{"formula": "ordered Hf0.5Zr0.5O2", "sg": "Pc, no. 7", "case": "W(Hf)-H(i), polar orthorhombic phase, Hf and Zr in alternate (001) planes, charge -2, spin 1/2, about C1 symmetry, nucleus: W with 1 H at 1.71 Å, 6 O at 2.06 to 2.29 Å and 1 Zr at 2.91 Å, part of the defect and with the most spin", "xc": "PBEsol on HSE06 geometries", "remark": "transition-metal guests' couplings missed their lab check; much of the isotropic part may be the PAW potential's error; the PAW potential made test molecules' isotropic parts too large; the orbital term is left out, and may be large; the isotropic part lacks core polarization", "isotropic hyperfine parameter a for ¹⁸³W [MHz]": -63.4}
{"formula": "hydrogenated a-SiC containing 42 atom % H (Si40C44H60 supercell)", "case": "reaction Si-H + HBr → Si-Br + H2 of one molecule with one Si-H bond, at one 1.49 Å bond picked for a low product, with the attacked Si bonded to 1 H and 3 C, and the leaving H to 1 Si, with the molecule beside it, before it reacts", "xc": "r²SCAN+rVV10", "remark": "the glass is a bond-switching model", "q_Bader(attacked Si) [e]": 2.75, "atoms-in-molecules (AIM) net charge of the leaving hydrogen [e]": -0.62, "Bader effective charge of the Br atom originating from the molecule [e]": -0.29, "q_Bader(transferred H) [e]": 0.23}
{"formula": "monoclinic HfO2", "sg": "P21/c", "case": "C on O's site next to Ta on Hf's site, charge +2, spin 1/2, on the O site with 3 Hf at a mean 2.08 Å, about C1 symmetry, nucleus: C with 1 O at 1.44 Å, 1 Ta at 2.05 Å and 1 Hf at 2.28 Å, part of the defect and with the most spin", "xc": "PBEsol on HSE06 geometries", "carbon-13 contact hyperfine coupling [MHz]": 63.1, "¹³C anisotropic hyperfine parameter b (A∥ = a + 2b) [MHz]": 55.5, "local spin population from Voronoi analysis [electrons]": 0.612}
{"formula": "F-passivated Si(111) slab, one F per top Si atom, with 3.5 F per square nanometre adsorbed on it", "case": "removal of one surface atom as SiF2(g), simulation cell with a 1.15 nm² cross-section parallel to the surface", "xc": "RPBE//r²SCAN+rVV10", "remark": "not checked against measurements; a rebuilt layer, which a real surface needn't reach; an upper bound", "minimum removal energy over the sites sampled, any ligands coming from the surface [eV]": 1.50}
{"formula": "4H-SiC", "sg": "P63mc", "case": "B on Si's site next to Cl on C's site, 4H polytype, charge +2, on the Si site with 4 C at 1.88 to 1.89 Å and the C site with 4 Si at 1.88 to 1.90 Å, atom: B with 3 C at 1.64 to 1.65 Å, part of the defect", "xc": "DFT (r2SCAN)", "net Bader charge on B in the ground state [e]": 1.80}
{"formula": "decomposition of N(CH3)2* to CH3NCH2* + H* over silicon-terminated NbSi2(10-12) with preadsorbed carbon (5.9 atoms/nm²)", "case": "1.53 nm² of surface per periodic cell", "xc": "harmonic transition-state theory on r²SCAN+rVV10//rev-vdW-DF2", "remark": "the same calculation in rev-vdW-DF2 missed its lab check on clean surfaces' barriers; the surface itself rearranges; the layer rearranges into a lower form than its reference; the layer has a lower arrangement that the search missed; counts from the reactant's rearranged layer; the top may be too high, as its layer is in a higher form than the reactant's; the search may have missed a lower arrangement of the layer; the layer is metastable; a lower path, on which other bonds change too, may exist; the barrier may be too low, as DFT didn't follow the whole path", "log10 of the forward rate coefficient in s⁻¹ at 200 °C": -3.1, "log10 of the forward rate coefficient in s⁻¹ at 300 °C": -0.5, "log10 of the forward rate coefficient in s⁻¹ at 400 °C": 1.4}
{"formula": "zircon-type HfSiO4", "case": "F(O)-F(O), charge +1, spin 1/2, about C2 symmetry, nucleus: F with 1 Si at 1.79 Å and 2 Hf at 2.22 to 2.35 Å, part of the defect, 1.79 Å from the atom with the most spin, mean of 2 alike", "xc": "DD-PBE0 on HSE06 geometries", "remark": "this charge is never the stable one", "isotropic ¹⁹F hyperfine coupling constant [MHz]": 932, "¹⁹F dipolar hyperfine coupling T (A∥ = A_iso + 2T) [MHz]": 150, "local spin population from Voronoi analysis [electrons]": 0.110}
{"formula": "amorphous indium-zinc oxide (1:5 In:Zn)", "case": "O atom (bonded to 4 Zn; 3.41 Å from the defect) at interstitial H (charge +1; as a hydroxyl; nearest metals Zn at 2.4 Å, Zn at 2.4 Å, Zn at 2.6 Å, Zn at 2.6 Å and In at 2.7 Å)", "xc": "DFT (r2SCAN)", "remark": "such values missed their lab check; a learned potential made the glass; the sign means little, as η is near 1", "electric quadrupole coupling constant C_Q of the O-17 nucleus [MHz]": -1.61, "electric field gradient asymmetry parameter": 0.95}
{"formula": "single O vacancy in the near-interface region of an amorphous Al2O3/(-201)-oriented β-Ga2O3 structure", "case": "β-Ga2O3 side of interface 1, 3.3 Å deep, site bound to 3 Ga atoms", "xc": "DFT (r2SCAN)", "remark": "one site in one model; the same calculation in HSE06 missed its lab check", "charge transition level (CTL) +2/0 with the β-Ga2O3 VBM set to zero [eV]": 2.13}
{"formula": "reaction AlI3* → AlI2* + I* on Al-terminated θ-CuAl2(001) precovered with 1.1 iPr-amd per nm²", "case": "1.83 nm² cell, iPr-amd: N,N'-diisopropylacetamidinate", "xc": "optB88-vdW//rev-vdW-DF2", "remark": "the same calculation in rev-vdW-DF2 missed its lab check on clean surfaces' barriers; the surface itself rearranges; the layer rearranges into a higher form than its reference, and a lower one may exist; the clean surface's value is doubtful; the clean surface's cell may differ in width", "difference in gas-referenced transition-state energy between the covered and clean surfaces (covered − clean) [eV]": -0.21}
{"formula": "amorphous indium gallium zinc oxide with an atomic ratio of In:Ga:Zn = 5:1:3", "case": "O atom (neighbours Zn at 1.87 Å (which has 4 O), In at 2.08 Å (5 O), In at 2.12 Å (5 O); 2.62 Å from the defect) at an O vacancy holding one H (charge -1; as H on metal; the missing O was bonded to 3 In and 1 Zn; nearest metals In at 2.0 Å, In at 2.0 Å, Zn at 2.3 Å, In at 2.5 Å and In at 3.7 Å)", "xc": "LAK on r²SCAN geometries", "remark": "such values missed their lab check; a learned potential made the glass; it may ionize in a larger cell; metals trap two of the electrons, and in HSE06 such forms are almost never as stable as charge +1", "electric quadrupole coupling constant C_Q of the O-17 nucleus [MHz]": 2.65, "electric field gradient asymmetry parameter": 0.61}
{"formula": "aqueous HO2⁻ etch step that breaks the Hf-O bond of the HfO2 model cluster Hf(OH)3-OHf(OH)3 but not the etchant's O-O bond", "case": "3 additional explicit water molecules, 1 M etchant, pathway in which the metal first binds the incoming group", "xc": "PBE0-D3(BJ)/SMD//B3LYP-D4", "remark": "this method missed its lab check; includes the metal's uptake of water; the metal may hold too few waters; forms with a further bridge, which can be much lower, were left out", "ΔG of INT3 vs. separated reactants (bond intact, new ligand other than H2O on the metal, 25 °C) [kJ/mol]": -123.5, "relative Gibbs energy of TS4 (Hf-O bond breaking, 25 °C, separated reactants set to zero) [kJ/mol]": -86.8, "ΔG of the product complex vs. separated reactants (25 °C) [kJ/mol]": -101.4}